{"formula": "AgZnGa", "case": "(11-20) film, about 9 Å thick, with Li for the outermost Ag", "xc": "PBEsol", "density of states within about 0.2 eV of the Fermi energy [states/eV per atom]": 0.326}
{"formula": "ordered MoTe₁.₂₅S₀.₇₅", "sg": "#8", "xc": "HSE06", "remark": "doubtful: it includes the strain energy of another functional's geometry", "ΔH_mix relative to MoS₂ (R3m) and MoTe₂ (R3m) [meV per atom]": 18.44}
{"formula": "Sr₃RuO₅", "sg": "#71", "xc": "PBEsol", "net spin moment [μB per atom]": 0.1}
{"formula": "V₃B₂", "sg": "#127", "case": "Ag on the vanadium site (6-fold site), 1 in 18", "xc": "MS1", "density of states within about 0.4 eV of the Fermi energy [states/eV per atom]": 0.414}
{"formula": "BaSc2As2", "sg": "I4/mmm", "case": "(101) surface, 8.3 Å film", "xc": "PBEsol", "density of states within about 0.2 eV of the Fermi energy [states/eV per atom]": 1.133}
{"formula": "L12 TiPt3", "sg": "Pm-3m", "case": "Pb substituting for Ti, 1 in 8", "xc": "r2SCAN", "remark": "doubtful", "density of states within about 0.4 eV of the Fermi energy [states/eV per atom]": 0.558}
{"formula": "Hg₃Zn₃Se₄Te₂", "sg": "#8", "case": "neutral Zn self-interstitial, 36-atom cell", "xc": "HSE06", "calculated widest DOS gap near the Fermi level E_F [eV]": 0.471, "calculated ε(lowest unoccupied) − ε(highest occupied) [eV]": 0.471}
{"formula": "NbVSn₂S₆Se₂", "sg": "#8", "xc": "r2SCAN", "net spin moment [μB per atom]": 0.2}
{"formula": "V2IrCoSi2", "sg": "Pm", "case": "neutral V vacancy (site 4 of 8), 48-atom cell", "xc": "r2SCAN", "net magnetic moment of the simulation cell (spin only) [Bohr magnetons]": 1, "max. atomic spin moment m_s [Bohr magnetons]": 0.646}
{"formula": "Heusler TiPd₂Al", "sg": "#225", "case": "(110) face, 15.3 Å film", "xc": "r2SCAN+SOC", "remark": "doubtful: it includes the strain energy of another functional's geometry", "surface energy [J m-2]": 1.6}
{"formula": "BiSb₃S₆", "sg": "#11", "case": "As on the Sb site (site 1 of 3), 8.33% As", "xc": "HSEsol", "calculated widest DOS gap near the Fermi level E_F [eV]": 1.313, "calculated ε(lowest unoccupied) − ε(highest occupied) [eV]": 1.313}
{"formula": "B11 TiAg", "sg": "P4/nmm", "case": "(101) surface, 5.4 Å film", "xc": "MACE-MPA-0 (machine-learned potential)", "surface energy [J m-2]": 1.4}
{"formula": "Ni₂CuSb", "sg": "#225", "xc": "HSE06", "calculated E_g [eV]": 0.0}
{"formula": "CaPd₃Au₂", "sg": "#166", "xc": "r2SCAN", "lattice parameter a [Å]": 5.825, "lattice constant c [Å]": 21.24, "density ρ [g/cm3]": 12.02, "average nearest-neighbor distance ⟨d_NN⟩ [Å]": 2.834, "min. internuclear distance [Å]": 2.816}
{"formula": "TaO₂", "sg": "#88", "case": "(110) face, 3.4 Å film", "xc": "HSE06", "work function φ [eV]": 5.4}
{"formula": "Ba₂PdAu₃Zn₄", "sg": "#115", "case": "Ga on the Au site (4-fold site), 1 in 12", "xc": "MS1", "remark": "doubtful: it includes the strain energy of another functional's geometry", "substitutional energy [eV]": 0.5}
{"formula": "Sr₂Pt₂Sn", "sg": "#15", "case": "(100) face, 9.8 Å film", "xc": "rev-vdW-DF2", "work function φ [eV]": 2.9}
{"formula": "BaMg₂FeH₈", "sg": "#164", "case": "(101̄0) face, 11.7 Å film", "xc": "HSE06", "surface energy [J m-2]": 0.5}
{"formula": "Zr₂Mn₃Ge₄", "sg": "#69", "xc": "PBEsol+DMFT", "calculated E_g [eV]": 0.0}
{"formula": "Heusler GdPd₂In", "xc": "HSE06", "remark": "doubtful: it includes the strain energy of another functional's geometry", "E_form [eV per atom]": -0.9}
{"formula": "NaCl-type GdP", "xc": "SCAN+rVV10", "net spin moment [μB per atom]": 3.5}
{"formula": "Ag3Au5Sn", "sg": "Imm2", "xc": "HSE06", "E_form [eV per atom]": -0.1}
{"formula": "BaSbAs", "sg": "P3m1", "xc": "HSE06", "calculated E_g [eV]": 0.0}
{"formula": "Tl₂HgBr₄", "sg": "#12", "xc": "HSE06", "E_form [eV per atom]": -0.8}